Crystal; Symmetry; Case; Method; Remark; Highest optical phonon frequency at Γ [1/cm]
Ca₂CdZnO₂S₂; P3m1; -; rVV10; without LO-TO splitting; 566
ZrPo; P6₃/mmc; +1.5% uniaxial strain along [1-100]; r2SCAN meta-GGA; without LO-TO splitting; 166
Pt4NiCd; P4/mmm; -; r2SCAN meta-GGA; without LO-TO splitting; 241
Sr₂UCdO₆; Fm3̄m; -; PET-OMat-S (machine-learned potential); without LO-TO splitting; 766
ordered Al₀.₅Ga₀.₅N; P3m1; +1.2% uniaxial strain along [0001]; DFT (PBEsol); without LO-TO splitting; 688
Cu₉AuSn₂; P4/mmm; -; PET-OMat-S (machine-learned potential); without LO-TO splitting; 196
MgLaNi₂In₂; P3̄m1; -; MACE-MPA-0 (machine-learned potential); without LO-TO splitting; 205
potassium oxide (K₂O); P4₂/mnm; -; DFT (PBEsol); without LO-TO splitting; 271
AgIn₅; Cmmm; -; DFT (PBEsol); without LO-TO splitting; 123
KScBi2O6; R3; -; DFT (PBEsol); without LO-TO splitting; 554
BaRhSeO₆; P312; -; MACE-MPA-0 (machine-learned potential); without LO-TO splitting; 607
TiV6Mn2; C2/m; -; DFT (PBEsol); without LO-TO splitting; 328
Au3PSSe3; Cm; -; PET-OMAD-S (machine-learned potential); without LO-TO splitting; 476
TaRuCo2; P4/mmm; +2.4% uniaxial strain along [100]; PET-OMAD-S (machine-learned potential); without LO-TO splitting; 246
ordered CaI₁.₅Br₀.₅; P3̄m1; -; DFT (PBEsol); without LO-TO splitting; 153
In₄GaP₄As; I4̄m2; -; MACE-MPA-0 (machine-learned potential); without LO-TO splitting; 329
Y₂Ag₅Si₂; P4/mmm; -; SevenNet-l3i5 (machine-learned potential); without LO-TO splitting; 441
MnFe₃; P6₃/mmc; -; r2SCAN meta-GGA; "doubtful; without LO-TO splitting"; 295
Au₇Ni₂In₂; Immm; -; MACE-MPA-0 (machine-learned potential); without LO-TO splitting; 146
MnNi₆Ga; P6̄m2; -; PET-OMat-S (machine-learned potential); without LO-TO splitting; 286
V₂MoZrN₄; P6̄m2; -; HSE06 hybrid DFT; without LO-TO splitting; 613
gamma-Ba₄Ta₂O₉; P6₃/m; +1.2% uniaxial strain along [1-100]; DFT (PBEsol); without LO-TO splitting; 786
Lu₂GaSi₂; Immm; -; PET-OMat-S (machine-learned potential); without LO-TO splitting; 398
LiGeBiS₃; P3m1; -; DFT (PBEsol); without LO-TO splitting; 290
HfTiNbGa; P4mm; -; HSE06 hybrid DFT; without LO-TO splitting; 258
SrTa₂V₂O₁₁; Cm; -; PET-MAD-S 1.6 (machine-learned potential); without LO-TO splitting; 999
TaW4Mo4; I4/mmm; -; SevenNet-0 (machine-learned potential); without LO-TO splitting; 193
CuIn₃As₂S₂; P4̄m2; -; DFT (PBEsol); without LO-TO splitting; 293
Ir₃Co₄Ni; P4mm; -; MACE-MPA-0 (machine-learned potential); without LO-TO splitting; 230
Ni₇Pt₂; P6̄2m; -; r2SCAN meta-GGA; "doubtful: the result may have an error that comes from the set-up or the analysis; without LO-TO splitting"; 263
Rb₄BeAsP; R3m; -; PET-OMAD-S (machine-learned potential); without LO-TO splitting; 815
Ru₉Ni; P6̄m2; -; GFN1-xTB (tight binding); without LO-TO splitting; 223